Simulation summary

According to SevenNet-l3i5 (machine-learned potential), tetragonal Hf$_3$Cr$_2$N$_5$ in I4/mmm, no. 139 has an elastic stiffness c44 of 55.71 GPa, a ν (Hill average) of 0.359, a polycrystalline P-wave velocity of 5.743 km/s, an aggregate shear-wave velocity V$_S$ of 2.692 km/s and a Debye temperature (elastic) of 406.2 K.
According to DFT (r2SCAN), tetragonal Ba$_2$AuP in I4/mmm, no. 139 has an elastic stiffness c44 of 18.63 GPa, a ν (Hill average) of 0.262, a polycrystalline P-wave velocity of 3.264 km/s, an aggregate shear-wave velocity V$_S$ of 1.854 km/s and a Debye temperature (elastic) of 196.3 K.
At the MEAM (force field) level, tetragonal TiPd$_7$ in I4/mmm, no. 139 shows an elastic stiffness c44 of 71.73 GPa, a ν (Hill average) of 0.379, a polycrystalline P-wave velocity of 4.787 km/s, an aggregate shear-wave velocity V$_S$ of 2.112 km/s and a Debye temperature (elastic) of 289.1 K.
At the PET-MAD-S 1.6 (machine-learned potential) level, hexagonal Hf$_2$ZnC in P6$_3$/mmc, no. 194 shows an elastic stiffness c44 of 56.81 GPa, a ν (Hill average) of 0.236, a polycrystalline P-wave velocity of 4.472 km/s, an aggregate shear-wave velocity V$_S$ of 2.627 km/s and a Debye temperature (elastic) of 343.8 K.
At the SevenNet-l3i5 (machine-learned potential) level, tetragonal LaPdMnGe$_2$ in I$\bar{4}$m2, no. 119 shows an elastic stiffness c44 of 35.44 GPa, a ν (Hill average) of 0.341, a polycrystalline P-wave velocity of 3.949 km/s, an aggregate shear-wave velocity V$_S$ of 1.940 km/s and a Debye temperature (elastic) of 241.7 K.
According to SevenNet-l3i5 (machine-learned potential), rhombohedral Ti$_4$Mo$_3$ in R$\bar{3}$m, no. 166 has an elastic stiffness c44 of 24.33 GPa, a ν (Hill average) of 0.443, a polycrystalline P-wave velocity of 5.407 km/s, an aggregate shear-wave velocity V$_S$ of 1.729 km/s and a Debye temperature (elastic) of 232.2 K.
According to Stillinger-Weber (force field), tetragonal Zn$_3$Se$_2$S in I$\bar{4}$m2, no. 119 has an elastic stiffness c44 of 39.63 GPa, a ν (Hill average) of 0.315, a polycrystalline P-wave velocity of 4.944 km/s, an aggregate shear-wave velocity V$_S$ of 2.572 km/s and a Debye temperature (elastic) of 306.3 K.
At the DFT (PBEsol) level, Cs2NaMnH6 in P-3m1 shows an elastic stiffness c44 of 3.66 GPa, a highest spin moment of any atom of 1.690 Bohr magnetons, a ν (Hill average) of 0.240, a polycrystalline P-wave velocity of 2.615 km/s, an aggregate shear-wave velocity V$_S$ of 1.529 km/s and a Debye temperature (elastic) of 190.7 K.
According to PET-OMAD-S (machine-learned potential), tetragonal Zr$_2$TiAu in P4/mmm, no. 123 has an elastic stiffness c44 of 64.35 GPa, a ν (Hill average) of 0.345, a polycrystalline P-wave velocity of 4.202 km/s, an aggregate shear-wave velocity V$_S$ of 2.041 km/s and a Debye temperature (elastic) of 254.3 K.
At the PET-OMat-S (machine-learned potential) level, tetragonal RhNi$_3$Al$_4$ in P4/mmm, no. 123 shows an elastic stiffness c44 of 114.8 GPa, a ν (Hill average) of 0.295, a polycrystalline P-wave velocity of 6.458 km/s, an aggregate shear-wave velocity V$_S$ of 3.481 km/s and a Debye temperature (elastic) of 499.4 K.
According to GFN1-xTB (tight binding), trigonal ordered Si$_{0.5}$Ge$_{0.125}$Sn$_{0.375}$ in P3m1, no. 156 has an elastic stiffness c44 of 20.14 GPa, a ν (Hill average) of 0.339 and a theoretical Vickers hardness (H$_v$, empirical model) of 3.593 GPa.
According to PET-MAD-S 1.6 (machine-learned potential), hexagonal SrPdTe in P$\bar{6}$m2, no. 187 has an elastic stiffness c44 of 25.03 GPa, a ν (Hill average) of 0.290, a polycrystalline P-wave velocity of 3.835 km/s, an aggregate shear-wave velocity V$_S$ of 2.085 km/s and a Debye temperature (elastic) of 231.8 K.
According to PET-OMat-S (machine-learned potential), tetragonal BaCaBi in P4/nmm, no. 129 has an elastic stiffness c44 of 10.16 GPa, a ν (Hill average) of 0.261, a polycrystalline P-wave velocity of 2.724 km/s, an aggregate shear-wave velocity V$_S$ of 1.548 km/s and a Debye temperature (elastic) of 149.5 K.
At the MACE-MPA-0 (machine-learned potential) level, tetragonal RuIr$_2$Co in I4/mmm, no. 139 shows an elastic stiffness c44 of 226.8 GPa, a ν (Hill average) of 0.253, a polycrystalline P-wave velocity of 5.939 km/s, an aggregate shear-wave velocity V$_S$ of 3.415 km/s and a Debye temperature (elastic) of 473.9 K.
According to PET-OMat-S (machine-learned potential), hexagonal Y$_3$Ir$_2$AgIn$_3$ in P$\bar{6}$2m, no. 189 has an elastic stiffness c44 of 47.70 GPa, a ν (Hill average) of 0.344, a polycrystalline P-wave velocity of 3.773 km/s, an aggregate shear-wave velocity V$_S$ of 1.840 km/s and a Debye temperature (elastic) of 219.3 K.
At the EAM (force field) level, tetragonal Ti$_2$Ta$_5$ in I4/mmm, no. 139 shows an elastic stiffness c44 of 81.42 GPa, a ν (Hill average) of 0.336, a polycrystalline P-wave velocity of 4.224 km/s, an aggregate shear-wave velocity V$_S$ of 2.099 km/s and a Debye temperature (elastic) of 267.7 K.
According to DFT (PBEsol), tetragonal Ta$_3$Se$_{12}$I in P4/mnc, no. 128 has an elastic stiffness c44 of 0.95 GPa and a ν (Hill average) of 0.343.
At the MACE-MPA-0 (machine-learned potential) level, hexagonal Zr$_3$Ti$_3$CoSe$_2$ in P$\bar{6}$2m, no. 189 shows an elastic stiffness c44 of 81.55 GPa, a ν (Hill average) of 0.320, a polycrystalline P-wave velocity of 5.761 km/s, an aggregate shear-wave velocity V$_S$ of 2.962 km/s and a Debye temperature (elastic) of 381.5 K.
At the hybrid DFT (HSE06) level, AlB2As2Sb in P3m1 shows an elastic stiffness c44 of 63.87 GPa, a ν (Hill average) of 0.201, a polycrystalline P-wave velocity of 6.365 km/s, an aggregate shear-wave velocity V$_S$ of 3.894 km/s and a Debye temperature (elastic) of 487.3 K.
At the hybrid DFT (HSE06) level, tetragonal cesium pentafluoroaluminate in P4/mmm, no. 123 shows an elastic stiffness c44 of 15.39 GPa, a ν (Hill average) of 0.261, a polycrystalline P-wave velocity of 3.490 km/s, an aggregate shear-wave velocity V$_S$ of 1.984 km/s and a Debye temperature (elastic) of 237.2 K.
At the PET-MAD-S 1.6 (machine-learned potential) level, Th2Pd2In in P4/mbm shows an elastic stiffness c44 of 37.07 GPa, a ν (Hill average) of 0.364, a polycrystalline P-wave velocity of 3.671 km/s, an aggregate shear-wave velocity V$_S$ of 1.698 km/s and a Debye temperature (elastic) of 197.5 K.
According to MACE-MPA-0 (machine-learned potential), trigonal PdNiAuIn$_2$ in P3m1, no. 156 has an elastic stiffness c44 of 21.51 GPa, a ν (Hill average) of 0.364, a polycrystalline P-wave velocity of 3.479 km/s, an aggregate shear-wave velocity V$_S$ of 1.607 km/s and a Debye temperature (elastic) of 202.5 K.
At the SevenNet-0 (machine-learned potential) level, tetragonal La$_2$Ni$_2$Ag in P4/mbm, no. 127 shows an elastic stiffness c44 of 12.21 GPa, a ν (Hill average) of 0.411, a polycrystalline P-wave velocity of 3.481 km/s, an aggregate shear-wave velocity V$_S$ of 1.352 km/s and a Debye temperature (elastic) of 163.9 K.
At the PET-OMat-S (machine-learned potential) level, rhombohedral Sr$_2$Ca$_2$Zn$_3$ in R$\bar{3}$m, no. 166 shows an elastic stiffness c44 of 13.87 GPa, a ν (Hill average) of 0.281, a polycrystalline P-wave velocity of 3.191 km/s, an aggregate shear-wave velocity V$_S$ of 1.760 km/s and a Debye temperature (elastic) of 184.6 K.